AcZnTaO₅ (C2/c, No. 15)
functional: r2SCAN meta-GGA
electron density of states mass: 1.3 m_e
effective density of conduction states at 300 K: 3.6e+19 per cm³
distance to the next conduction band: 0.07 eV
hole mass: 1.1 m_e
hole density of states mass: 1.3 m_e
effective density of valence states at 300 K: 3.9e+19 per cm³

KCu₂HfBr₈ (P1̄, No. 2)
functional: r2SCAN+rVV10
electron density of states mass: 5.6 m_e
effective density of conduction states at 300 K: 3.3e+20 per cm³
distance to the next conduction band of its spin: 2.06 eV
hole mass: 7.3 m_e
hole density of states mass: 6.5 m_e
effective density of valence states at 300 K: 4.1e+20 per cm³

Mg₄Co₅Te₃O₁₈ (C2/c, No. 15)
functional: r2SCAN+U
electron density of states mass: 0.41 m_e
effective density of conduction states at 300 K: 6.5e+18 per cm³
distance to the next conduction band of its spin: 0.84 eV
hole mass: 13 m_e
hole density of states mass: 9.7 m_e
effective density of valence states at 300 K: 7.6e+20 per cm³

Na₃U₃NpN₈ (R3̄m, No. 166)
functional: r2SCAN meta-GGA
electron density of states mass: 8.9 m_e
effective density of conduction states at 300 K: 6.7e+20 per cm³
distance to the next conduction band of its spin: 0.00 eV
distance to the conduction bottom of the other spin: 0.13 eV
hole mass: 10 m_e
hole density of states mass: 8.5 m_e